Computed values

According to rev-vdW-DF2, an ultrathin sheet of ordered InTe0.5Se0.5 in P63mc, hexagonal (2 layers) (remark: doubtful) has a VBM depth below vacuum of 5.79 eV.

At the r2SCAN level, Pd5La2P2 in P4/mmm, tetragonal shows a density of electronic states g(E) within roughly 0.4 eV on either side of the Fermi level of 0.283 states/eV per atom.

At the HSE06 level, Al-site Ni (site 1 of 5) in Al7AuSr2 in P4mm, tetragonal (1 in 28) shows a density of electronic states g(E) within roughly 0.4 eV on either side of the Fermi level of 0.269 states/eV per atom.

According to optPBE-vdW, neutral Ta on the Nb site in NbTaC in P3m1, trigonal (27-atom cell) has a density of electronic states g(E) within roughly 0.4 eV on either side of the Fermi level of 0.352 states/eV per atom.

At the PBEsol level, the (101) facet of Ti3Sb in I4/mcm, tetragonal (11.6 Å film) shows a density of electronic states g(E) within roughly 0.2 eV on either side of the Fermi level of 1.117 states/eV per atom.

According to r2SCAN, the (010) facet of Pt3S2Se2Te2 in Cm, monoclinic (5.8 Å film) has a density of electronic states g(E) within roughly 0.2 eV on either side of the Fermi level of 0.351 states/eV per atom.

At the LDA level, the (100) facet of Sc3SiN in P4/mbm, tetragonal (9.1 Å film) shows a WF of 2.40 eV.

According to r2SCAN-L, ordered CsMg0.5Zn0.5AgS2 in C222, orthorhombic (remark: doubtful) has a mh* (harmonic average over directions) of 0.815 m₀.